Within r2SCAN meta-GGA, SrGa2P2 [R-3m, rhombohedral] is found to have an electron band mass of 0.35 m0.